Computed values

| crystal | space group | system | theory | remark | result |
|---|---|---|---|---|---|
| wurtzite Al0.67Sc0.33N with 6.25% Zn on the cation sublattice compensated by V_N on 2.08% of N sites | - | unstressed, one Al29Sc16Zn3N47 SQS, +P to −P along the lowest unconstrained path located, 48 f.u. switched | r2SCAN+rVV10 | - | volume per cation site (TS) 23.55 Å3; c/a ratio at the transition state 1.522; theoretical band gap (at the transition state) 1.8 eV |
| PH3 adsorbed on Si-terminated NiSi2(111) | - | - | r2SCAN+rVV10//rev-vdW-DF2 | the same calculation in rev-vdW-DF2 missed its lab check on binding energies | harmonic Gibbs free energy of adsorption at 10 Pa and 200 °C 0.59 eV; harmonic Gibbs free energy of adsorption at 10 Pa and 300 °C 0.81 eV; harmonic Gibbs free energy of adsorption at 10 Pa and 400 °C 1.02 eV |
| NbCl5 adsorbed on α-quartz SiO2(0001) with 9.7 geminal silanols per nm² | - | coverage 0.70 per nm², intact | HSE06-D3//r2SCAN+rVV10 | the same calculation in r2SCAN+rVV10 missed its lab check | ΔE_ads (negative means binding) -0.94 eV |
| amorphous Si3N4 with 4.3 NH2 and 4.3 NH per nm² | - | MoO2Cl2 adsorbed on a full inhibitor layer of dichlorodimethylsilane (bound by SiMe2Cl2 + H* → SiC2H6Cl* + HCl; 2.6 per nm²), 1.16 nm² cell | HSE06-D3(BJ)//r2SCAN+rVV10 | not checked against measurements; one patch of a glass that a learned potential made; the slab has a lower form | non-dissociative adsorption energy (negative if bound) -0.98 eV |
| reaction HfF2Cl(g) + e⁻ → HfFCl⁺(g) + F⁻(g) + e⁻ | - | - | ωB97M-V//ωB97X-D3(BJ) | not checked against measurements | thermodynamic energy threshold E_thr at 0 K 11.00 eV |
| Si at the Σ7 (0001) twist grain boundary in hcp Ru | - | 1 solute atom per 1.33 nm² | r²SCAN | not checked against measurements | solute segregation energy at the fracture surface, lowest-energy site of both surfaces, relative to a substitutional site in bulk Ru (negative means attraction to the surface) -1.18 eV |
| the reaction AlHF2* → AlF2* + H* on Ir(111) | - | - | RPBE//rev-vdW-DF2 | this method puts whole depositions too far uphill; a bond is so stretched that an adsorbate may be little more than its pieces | surface reaction energy ΔE, each adsorbate in its own cell 0.13 eV |
| the gas-phase ion-pair formation e⁻ + SiH3(SMe) → SiH2(SMe)⁺ + H⁻ + e⁻ | - | - | ωB97M-V//ωB97X-D3(BJ) | not checked against measurements | thermodynamic energy threshold E_thr at 0 K 9.92 eV |
| zinc-blende aluminium arsenide | - | Sn_{As} defect | G0W0 from r2SCAN + r2SCAN relaxation energies | a charge may not be stable; not converged with the cell's size; not checked against measurements | E(+/2+) - E_VBM 0.13 eV |
| gas-phase dissociative ionization e⁻ + ZrCl4(PMe3) → ZrCl3(PMe3)⁺ + Cl + 2 e⁻ | - | - | ωB97M-V//ωB97X-D3(BJ) | not checked against measurements | thermodynamic energy threshold E_thr at 0 K 10.60 eV |
| gaseous RuF3⁺ | - | cation of: ruthenium trifluoride | ωB97M-V//ωB97X-D3(BJ) | a ground state's spin is unsure | 2S+1 (ground state) 3 |
| a 5-layer stack of MoS2 in AbA BaB AcA BaB AbA stacking | - | sites lettered from the bottom, anions in capitals | r2SCAN+rVV10 | not checked against measurements | mean electrostatic potential at the atomic positions in layer 2 referenced to that in layer 1 (bottom layer counted first) 7.7 mV; interlayer charge transfer (electrons moving from layer 1 up to layer 2) -0.10 ×10¹² cm⁻²; mean electrostatic potential at the atomic positions in layer 3 referenced to that in layer 2 (bottom layer counted first) -54.1 mV; interlayer charge transfer (electrons moving from layer 2 up to layer 3) 1.78 ×10¹² cm⁻²; mean electrostatic potential at the atomic positions in layer 4 referenced to that in layer 3 (bottom layer counted first) 54.1 mV; interlayer charge transfer (electrons moving from layer 3 up to layer 4) -1.78 ×10¹² cm⁻² |
| C dangling bond back-bonded to three Si atoms near the interface of SiO2 on the polar faces of 4H-SiC (model 4) | - | 0.8 Å into the 4H-SiC from interface 2, the C face, (000-1), of 4H-SiC against SiO2, total charge 0, reaction: C• + H2 → C-H + H | LC-ωPBE + transition-state theory with a kT/h prefactor | one path at one site in one model; the same calculation in HSE06 missed its lab check | log10(k_f/s⁻¹) with zero-point energy correction at 125 °C 8.6; log10(k_f/s⁻¹) with zero-point energy correction at 400 °C 10.6; log10 of the ZPE-corrected reverse rate constant in s⁻¹ at 125 °C 7.3; log10 of the ZPE-corrected reverse rate constant in s⁻¹ at 400 °C 9.9 |
| bare W(110) | - | reaction toluidine → C7H8N* + H* (by C-H scission; toluidine = p-toluidine), 1.13 nm² cell | r2SCAN+rVV10 | this method missed its lab check on barriers | activation barrier from the adsorbed state 0.58 eV; saddle-point energy relative to the isolated reactants -3.21 eV |
| pristine molybdenum (110) substrate | - | C atom (bonded to H and 2 C, and to 2 Mo of the surface) of intact adsorbed aniline, adsorbed at an areal density of 0.89/nm² | r2SCAN ΔSCF on r2SCAN+rVV10 geometries | not checked against measurements | ΔBE(C 1s) vs. C bonded to H and 2 C in C6H5NH2(g) (heavy-neighbor distances 1.39 and 1.39 Å, adsorbate-free surface work function added) -0.84 eV; initial-state part of the C 1s shift (relative to C bonded to H and 2 C in gaseous aniline, 1.39 and 1.39 Å from its heavy neighbours, after adding the adsorbate-free surface's work function) 2.16 eV; final-state (screening) part of the C 1s shift (relative to C bonded to H and 2 C in gaseous aniline, 1.39 and 1.39 Å from its heavy neighbours, after adding the adsorbate-free surface's work function) -3.00 eV |
| gaseous RuO2(OH)2⁺ | - | doublet, cation of: dihydroxodioxoruthenium | ωB97X-D3(BJ) | - | energy of zero-point vibrations 0.927 eV; lowest harmonic vibrational wavenumber 52 cm-1; highest vibrational frequency in the harmonic approximation 3714 cm-1 |
| the reaction cyclo[CH2CH2CH2CHCH]* → cyclo[CH2CH2CHCHCH]* + H* on Al-terminated γ-TiAl(110) | - | - | optB88-vdW//rev-vdW-DF2 | the same calculation in rev-vdW-DF2 missed its lab check | reaction barrier measured from the adsorbed reactant 1.19 eV; E_TS relative to the gas-phase reactant 0.59 eV |
| diamond cubic Si | Fd-3m | interstitial H, charge -1, no free-carrier scattering, 1e20 defects/cm³ | HSE06 (partly with r2SCAN force constants) + T-matrix and Boltzmann transport | the same calculation in r2SCAN missed its lab check on dopants that give free carriers; from a small supercell, whose images affect the defect strongly | average rate of phonon scattering by defects at 1 THz 0.018 ns⁻¹; average rate of phonon scattering by defects at 1.5 THz 0.10 ns⁻¹; average rate of phonon scattering by defects at 2 THz 0.39 ns⁻¹; average rate of phonon scattering by defects at 3 THz 17 ns⁻¹; average rate of phonon scattering by defects at 4 THz 85 ns⁻¹; average rate of phonon scattering by defects at 6 THz 49 ns⁻¹ |
| decomposition of surface-bound CH3N(C)CH2CH(CH2)O to surface-bound CH3N(C)CH2CHCH2 and oxygen adatom on Ni(111) | - | - | rev-vdW-DF2 | not checked against measurements | surface reaction energy ΔE, each adsorbate in its own cell -0.70 eV |
| CuAu-ordered GaAlAs2 | P-4m2 | F on As's site, an ordered alloy | G0W0 from r2SCAN + r2SCAN relaxation energies | not converged with the cell's size; not checked against measurements | E(2-/0) - E_VBM 1.64 eV |
| amorphous-phase InGaZnO4 | - | Zn atom (bonded to 4 O; 3.36 Å from the defect) at an O vacancy holding two H (charge 0; as two H on metals; the missing O was bonded to 1 In and 2 Ga; nearest metals Ga at 2.0 Å, Ga at 2.0 Å, In at 2.4 Å, Zn at 2.9 Å and Zn at 3.0 Å) | HSE06 on r2SCAN geometries | such values missed their lab check; a learned potential made the glass | C_Q (e²qQ/h) of ⁶⁷Zn 21.9 MHz |
| baddeleyite-type hafnium(IV) oxide | - | Mg_{Hf}-N_{O} complex, ground-state configuration in each charge state | HSE | not checked against measurements | relaxation volume of the defect with charge 0 0.6 Å3 |
| the gas-phase reaction W(OEt)5 → W(OEt)4 + OEt | - | - | PBE0-D3(BJ) | not checked against measurements | BDE_298 311.2 kJ mol⁻¹; reaction entropy at a temperature of 298 K and a pressure of 1 bar 199 J/(mol K) |
| amorphous HfO2 on amorphous Al2O3 | - | O atom (bonded to 1 Al at 1.75 Å and 2 Hf at 2.01 to 2.56 Å; 3.1 Å from the defect's centre; 1.3 Å into the amorphous Al2O3 from the interface) at an O vacancy (charge 0; 0.5 Å into the amorphous Al2O3 from the interface) in a stack | PBEsol ΔSCF on HSE06 geometries | atoms' shifts narrowly missed their lab check; one small model of the interface; the band offset between the layers probably has the wrong sign | O 1s binding energy shift relative to the average inside the defect-free amorphous HfO2 0.08 eV; initial-state component of the O 1s binding-energy shift, referenced to the average peak position inside the pristine a-HfO2 -0.16 eV; core-hole screening part of the oxygen 1s XPS peak shift from the mean position inside the defect-free amorphous HfO2 layer 0.24 eV |
| cubic ruthenium monoaluminide | Pm-3m | suspended (111)-oriented film, 1.12 nm in thickness,, 13 atomic layers thick, Al-terminated top and bottom, top side covered with 6.5 ordered N adatoms per nm², current in the [10-1] direction at 300 K, site-projected within atomic spheres | r²SCAN | the adsorbed layer is unstable against desorbing as molecules | ballistic conductance fraction on the N adatoms 3.2 %; fraction of the ballistic conductance carried by layer 1 from the top (Al) 0.7 %; fraction of the ballistic conductance carried by layer 2 from the top (Ru) 14.7 %; fraction of the ballistic conductance carried by layer 3 from the top (Al) 0.3 %; fraction of the ballistic conductance carried by layer 4 from the top (Ru) 13.3 %; fraction of the ballistic conductance carried by layer 5 from the top (Al) 0.3 % |
| aqueous conversion of [WO(C4H4O6)(OH)2(H2O)] (distorted octahedral, singlet, ligand bound by 1 alcohol O and 1 carboxyl O, protonated at alcohol O and carboxyl O) to [WO(C4H4O6)(OH)2] (octahedral, singlet, ligand bound by 1 alcohol O and 2 carboxyl O, protonated at alcohol O and carboxyl O) | - | balanced by liquid water; ligand, in any protonation state: L-tartrate | ωB97M-V/SMD//B3LYP-D4 with no outer waters | not checked against measurements | standard ΔG at 25 °C 2.4 kJ mol⁻¹ |
| amorphous oxide of In and Ga in the atomic ratio 1:1 | - | O vacancy holding one H (charge 0; as H on metal; the missing O was bonded to 3 In and 1 Ga; nearest metals In at 1.6 Å, Ga at 2.2 Å, In at 2.3 Å, In at 3.3 Å and Ga at 3.6 Å) | HSE06 on r2SCAN geometries | not checked against measurements; a learned potential made the glass; this form is never the stable one in HSE06 | standard deviation of the complete electron paramagnetic resonance line shape from hyperfine coupling to indium, gallium and hydrogen nuclei 358.3 mT; square root of the second central moment of the full EPR spectrum due to In, Ga and H hyperfine interactions without the nucleus contributing most 79.9 mT; spin participation number divided by the number of atoms in the cell (N ≈ 180) 0.035 |
| product-side complex on the gas-phase pathway from Si(OCH3)3(CH2CH2CH3) + Si(O)(OSiH3)3 to Si(OCH3)3(CH2CHCH3) + Si(OH)(OSiH3)3 | - | doublet; second reactant: a molecular model of a non-bridging oxygen, which is an Si-O radical; surface modeled: silica | ωB97M-V//ωB97X-D3(BJ) | not checked against measurements | 298 K enthalpy referenced to the isolated reactants -161.2 kJ mol⁻¹ |
| elementary step CHNH2* → CNH2* + H* at the Ni/Si-terminated (111) surface of NiSi | - | - | r2SCAN+rVV10//rev-vdW-DF2 | the same calculation in rev-vdW-DF2 missed its lab check | reaction barrier measured from the adsorbed reactant 1.48 eV |
| α-Al2O3(0001) (hydroxylated, bridging OH: 15.3 nm⁻²) | - | band of the skeletal bend at Al bonded to six O (mixed with the Hf-O stretch of O bonded to two Al and Hf; Al-O stretch of O bonded to two Al and Hf; one mode per cell) at the reacting site before the step O-H* + O-HfCl3* → (O)2HfCl2* + HCl (earlier: HfCl4 binds at O-H and loses Cl as HCl), computational cell 1.4 nm² in area | rev-vdW-DF2 | such values missed their lab check in r2SCAN+rVV10 | harmonic frequency 734 cm-1 |
| gaseous MoO(acac)2 | - | name: bis(acetylacetonato)oxomolybdenum | B2GP-PLYP-D3(BJ)//ωB97X-D3(BJ) | not checked against measurements; a ground state's spin is unsure | EA (adiabatic) 0.48 eV; vertical electron detachment energy of the anion 1.37 eV |
| isolated neutral Ni–W diatomic system | - | lowest-energy electronic solution found, vs. two non-interacting atoms | scalar-relativistic r2SCAN | not checked against measurements | V(r = 0.8 Å) 397.5 eV; V(r = 0.9 Å) 229.1 eV |